DFT results

Crystal  Space group  Theory  Density of states at the Fermi level [per eV per atom]
AgAu3Si  Amm2  DFT (r2SCAN)  0.29